Calculated properties

Mg2La (Fd-3m) by HSE -> theoretical band gap 0.00 eV; vs experimental value: band gap = 0 eV (C15, a metal, no gap)
AlNbO4 (aluminum niobium oxide) (No. 109), fixed GaNbO4 cell by r²SCAN -> avg. NN distance rNN 1.914 Å, ⟨dNN⟩ (Al site, 6-fold coordination) 1.968 Å
ordered Sc0.5Ga0.5N (No. 8) by HISS (remark: without LO-TO splitting) -> highest-frequency Γ mode without LO–TO splitting 747 cm^-1
Zn5NiO6 (zinc nickel oxide) (No. 12) by M08-HX -> largest atomic spin magnetic moment 1.775 μ_B
Pb4CdS3Se2 (No. 107) by HSE -> cell volume per atom 26.7 Å3/atom
Cs2YScS4 (P-3m1) by evGW@r2SCAN -> theoretical band gap 4.06 eV
Ag3Te2 (P-3m1) by GGA-PBEsol -> ΔHf 0.00 eV per atom
C (Fd-3m), +3.38% shear strain between [001] and [110] by HISS (remark: without LO-TO splitting) -> highest-frequency Γ mode without LO–TO splitting 1473 cm^-1; vs experimental value: unstrained C (diamond, Fd-3m): highest zone-centre phonon = 1332 cm⁻¹ (single crystal, T2g, Raman)
SrNiCl6 (strontium nickel chloride) (No. 166) by PET-MAD-S 1.6 (machine-learned potential) -> G_Hill 9.55 GPa, VRH Young's modulus 24.63 GPa, elastic modulus C11 17.23 GPa, elastic modulus C12 12.00 GPa, elastic modulus C13 23.96 GPa, elastic modulus C33 82.48 GPa
InBiO3 (indium bismuth oxide) (No. 148), under 2 GPa by TASK -> theoretical min. direct gap 2.942 eV
WInO4 (tungsten indium oxide) (No. 65), +2% isotropic strain within the (001) plane by r²SCAN -> longest In bond length in the first coordination shell 2.196 Å, lattice strain Δd/d0 of the (001) planes -1.839 %
LaScSe2 (lanthanum scandium selenide) (No. 123) by r²SCAN -> ΔHf -1.89 eV per atom
ordered AgSn0.5Ge0.5Te2 (No. 42) by optB88-vdW -> ΔHf -0.02 eV per atom
NiAu2F8 (nickel gold fluoride) (No. 12) by BEEF-vdW (remark: doubtful) -> effective mass of electrons 1.42 mₑ
LaIrGe (lanthanum iridium germanide) (No. 129) by r2SCAN+rVV10 -> N(E) within ~0.2 eV of EF 0.676 states/eV per atom
Ni2PdO4 (nickel palladium oxide) (No. 65) by r²SCAN -> ΔHf -0.87 eV per atom
Ga4NP2As (No. 160) by r2SCAN+SOC -> cell volume per atom 18.6 Å3/atom
paramontroseite VO2 (Pnma) by optPBE-vdW -> magnetic moment per atom 0.33 μ_B/atom
LaRu2GeP (No. 107), +1% isotropic strain within the (001) plane by HSE -> theoretical band gap 0.00 eV
rock-salt InP (No. 225), +0.5% isotropic strain within the (110) plane by r²SCAN -> theoretical band gap 0.00 eV; vs experimental value: unstrained InP (phase not stated): band gap = 1.35 eV (direct, approximate)
Sc2S3 (scandium sulfide) (No. 12), uniaxial [010] strain of -2.25%, laterally clamped by r2SCAN+D3(BJ)-ATM -> theoretical band gap 1.37 eV; vs experimental value: unstrained Sc2S3 (Fddd): band gap = 2.8 eV
MgPbSSe (R3m) by r²SCAN -> ΔHf -1.06 eV per atom
BSF (P21/m) by LDA -> ΔHf -1.56 eV per atom
Ta2NiIrPt2Zn2 (No. 21), +0.8% isotropic strain within the (001) plane by PBEsol+DMFT -> long-time d-shell moment in the paramagnet (maximum over sites) 0.243 μ_B, largest equal-time local magnetic moment of any d shell 1.013 μ_B, mass enhancement factor 1.262